Computed values

GeSi11 (space group P-4m2, tetragonal) by PET-OMat-S (machine-learned potential) -> shear modulus (Hill average) 59.08 GPa, Young's modulus (Hill average) 143.8 GPa, elastic constant C11 172.7 GPa, elastic constant C12 27.54 GPa, elastic constant C13 54.33 GPa, elastic constant C33 144.0 GPa
WPb2 (space group P6222, hexagonal) by PBE -> volume 23 Å³/atom
chalcopyrite cadmium silicon arsenide by r2SCAN -> volume 24 Å³/atom
Cu2CdSnTe4 (space group I-42m, tetragonal) by PBEsol0 (remark: doubtful) -> calculated widest gap near the Fermi level 1.258 eV
vanadium dioxide, (100)-cut slab, film thickness ~11 Å by r2SCAN -> work function 6.0 eV
In2AlGa2As5 (space group P1, triclinic) by MACE-MPA-0 (machine-learned potential) -> volume 26 Å³/atom
Co2PBr (space group P-6m2, hexagonal), (11-20) surface plane, slab thickness = 4.9 Å by PBEsol -> density of states within about 0.2 eV of the Fermi level 1.070 states/eV per atom
SnSi3C2Ge2 (space group P3m1, trigonal), Sb on the Sn site (Sb_Sn), 1-in-4 replacement by RPBE (remark: doubtful: it includes the strain energy of another functional's geometry) -> substitution energy 1.4 eV